compound & space group & theory & magnetization M [μ_B/atom] \\
\hline
HgGa$_4$P$_4$Se & R3m & r²SCAN & 0.0 \\